Computed values

## strontium lanthanum silver arsenide SrLaAg2As2 [No. 164]
PBEsol results
product of resistivity and electron mean free path in the ab plane: 22.73 10⁻¹⁶ Ω m²
c-axis resistivity–mean free path product: 71.59 10⁻¹⁶ Ω m²
ν_VRH: 0.274
longitudinal wave speed c_L in a polycrystal: 4.048 km s⁻¹
polycrystalline shear wave velocity: 2.259 km s⁻¹
θ_D^el: 261.0 K

## Co-Pd-Ni compound CoPd2Ni [No. 123]
HISS results
remark: doubtful: it relaxed to a cell whose proportions differ from the given one's by over 8%
cell volume per atom: 13.8 Å³ per atom

## magnesium indium gallium oxide MgIn3Ga2O8 [No. 44]
BLYP results
remark: doubtful: it includes the strain energy of another functional's geometry
mixing enthalpy with respect to F-43m MgGa5O8 and F-43m MgIn5O8: 22.99 meV per atom

## NaAg3ZrTe4 [P-43m]
HSE06 results
cell volume per atom: 33.2 Å³ per atom

## YSbO4 [No. 14]
mTASK results
average electron effective mass: 0.52 mₑ

## gadolinium disilicate [No. 12]
PBEsol results
remark: without LO-TO splitting
maximum zone-center phonon frequency (no LO-TO splitting): 1041 cm-1

## PbZnBr2I2 [C2/m]
r2SCAN+rVV10 results
ΔH_f: -1.03 eV per atom

## MgHg5Se4Te2 [No. 156], -2% (0001) biaxial strain
PBEsol results
remark: without LO-TO splitting
maximum zone-center phonon frequency (no LO-TO splitting): 263 cm-1

## tungsten tantalum carbide W2Ta2C3 [No. 12]
HSE06 results
remark: without LO-TO splitting
maximum zone-center phonon frequency (no LO-TO splitting): 747 cm-1

## rubidium sodium lithium selenide Rb2NaLiSe2 [No. 115], in the Rb2NaLiS2 lattice
DD-r2SCANH results
computed smallest direct gap: 4.773 eV

## Ta2NbWRu2 [Cmmm]
r²SCAN results
remark: without LO-TO splitting
maximum zone-center phonon frequency (no LO-TO splitting): 239 cm-1

## Sn4SSe2Te [No. 10], in the Pb4SSe2Te lattice
PBEsol results
remark: without LO-TO splitting
maximum zone-center phonon frequency (no LO-TO splitting): 141 cm-1

## lithium bismuth chloride LiBiCl6 [No. 149]
PET-MAD-S 1.6 (machine-learned potential) results
Hill-averaged shear modulus G_H: 7.53 GPa
Young's modulus E in the Hill approximation: 19.46 GPa
single-crystal elastic constant C11: 32.06 GPa
single-crystal elastic constant C12: 9.66 GPa
single-crystal elastic constant C13: 5.42 GPa
single-crystal elastic constant C33: 35.17 GPa

## Ti4VC4 [I4/m]
optB88-vdW results
remark: doubtful: it includes the strain energy of another functional's geometry
ΔH_f: -0.85 eV per atom

## Rh-Pt-Ga compound Rh2PtGa [No. 123], in the Rh2PtSn lattice
PBEsol results
product of resistivity and electron mean free path in the ab plane: 8.658 10⁻¹⁶ Ω m²
c-axis resistivity–mean free path product: 7.454 10⁻¹⁶ Ω m²

## AgCuHgSnS4 [No. 82]
AM05 results
cell volume per atom: 22.5 Å³ per atom

## BaCaP2As2 [No. 2]
r²SCAN results
mean density of states in a window of roughly ±0.4 eV centred on E_F: 0.157 states/eV per atom
Hill-averaged shear modulus G_H: 24.41 GPa
Young's modulus E in the Hill approximation: 62.35 GPa
highest Γ-point phonon frequency of the simulation cell: 397.9 cm-1
mixing enthalpy with respect to P21/m BaPAs and P21/m CaPAs: 48.94 meV per atom
ν_VRH: 0.277

## Hf-Ta-Mo compound HfTa2Mo [No. 123], in the TiTa2Mo lattice
HSE06 results
computed band-gap energy: 0.00 eV

## MgHg5SSe5 [Cm]
r2SCAN+rVV10 results
remark: doubtful: it includes the strain energy of another functional's geometry
ΔH_f: -0.37 eV per atom

## CoW [Pm-3m]
HLE17 results
remark: not the ground state
mean density of states in a window of roughly ±0.2 eV centred on E_F: 0.781 states/eV per atom
spin polarisation of the electronic states near the Fermi level: 10.82 %
maximum local spin moment: 1.689 Bohr magnetons

## Sn5PbSiO8 [No. 44]
DD-RSH-CAM results
computed band-gap energy: 2.61 eV

## zinc molybdenum nitride ZnMoN2 [No. 194], +1.5% (10-10) biaxial strain
r²SCAN results
remark: without LO-TO splitting
maximum zone-center phonon frequency (no LO-TO splitting): 721 cm-1

## Fe-Pt-Mn compound Fe2Pt3Mn [No. 12]
PET-OMat-S (machine-learned potential) results
remark: not the ground state
cell volume per atom: 14.3 Å³ per atom

## Hf-Nb-Ga compound Hf2Nb2Ga [No. 139]
r²SCAN results
ΔH_f: -0.24 eV per atom

## cadmium zinc telluride CdZn2Te3 [No. 20]
PET-OMat-S (machine-learned potential) results
ΔH_f: -0.47 eV per atom

## Fr2MnI6 [Fm-3m]
HISS results
total magnetic moment per atom: 0.33 μ_B/atom

## barium iron oxide BaFeO3 [No. 221], -2.25% equibiaxial strain in (001), other strain components zero
BEEF-vdW results
lowest ω_opt(Γ) (< 0 if imaginary): 133.9 cm-1

## scandium gold carbide ScAuC2 [No. 38], in the ScNiC2 lattice
HSE06 results
mean density of states in a window of roughly ±0.2 eV centred on E_F: 0.175 states/eV per atom
average v_F: 5.698 10⁵ m/s

## Mn-Os-Al compound MnOsAl [No. 129]
MACE-MPA-0 (machine-learned potential) results
remark: without LO-TO splitting
maximum zone-center phonon frequency (no LO-TO splitting): 309 cm-1

## germanium carbide [No. 187], -1% (0001) biaxial strain
PBEsol results
ΔE vs. the undeformed cell: 3.872 meV per atom
average of the two in-plane principal stresses (tension taken as positive): -4.989 GPa

## Li3TaSe2Te2 [No. 35]
r²SCAN results
remark: doubtful
harmonic average of the effective mass of holes over crystal directions: 1.206 mₑ

## sodium manganese tin sulfide Na2MnSnS4 [No. 82]
PBEsol+DMFT results
largest paramagnetic-state d-shell local moment at long times: 4.707 Bohr magnetons
max. instantaneous d moment: 4.739 Bohr magnetons